{"compound": "ZnAl2O4 spinel", "space_group": "Fd-3m", "method": "r2SCAN", "crystal density [g/cm^3]": 4.62, "formation energy ΔEcp relative to the most competing phases [meV atom⁻¹]": -66, "cohesive energy [eV per atom]": 5.76, "lab value": "density = 4.58 g/cm³ (spinel, specific gravity)"}
{"compound": "LiSbTeO6", "space_group": "P-31c", "method": "r2SCAN", "crystal density [g/cm^3]": 5.32, "formation energy ΔEcp relative to the most competing phases [meV atom⁻¹]": 0, "cohesive energy [eV per atom]": 4.05}